Calculated properties

The (110) surface of Y2PdAg [P4/mmm] (14.9 Å film) was studied in PET-MAD-S 1.6 (machine-learned potential), where its surface energy equals 1.06 J/m2.
The (001) surface of Ti6Co5Cu [Immm] (12.5 Å film) was studied in r2SCAN (remark: doubtful), where its surface energy equals 2.23 J/m2.